Simulation summary

With HSE06-D3(BJ)//r2SCAN+rVV10 with a ωB97M-V cluster correction, we obtain for the etch step (*O)2Si(CH3)2 + HF(g) + H2O(g) → (*O)SiF(CH3)2 + *OH + H2O(g) (HF breaking the Si-O back bond, with H2O as the proton's relay) on a-SiO$_2$ (4.1 Si-CH$_3$/nm²) (at the Si that starts bonded to O at 1.64, O at 1.65, C at 1.84 and C at 1.85 Å, whose 1.65 Å bond breaks, 1.45 nm² cell) (remark: not checked against measurements; a better way to the gas may need less; may include the release of crowding strain; one patch of a glass that a learned potential made; one site of one small amorphous model) a desorption energy E$_{des}$ of the volatile product of 0.19 eV. Calculations on the etch step (*Si)SiI3 + I(g) → *Si• + SiI4(g) (I• breaking the last Si-Si back bond; once the site has reacted with 2 HI) on Si(100)-(2×1), with one H on each dimer atom (1.18 nm² cell) with rev-vdW-DF2//r2SCAN+rVV10 (remark: not checked against measurements; its electronic state is in doubt; other bonds change too) yield a ΔE$_{des}$ of the gaseous product of 0.46 eV.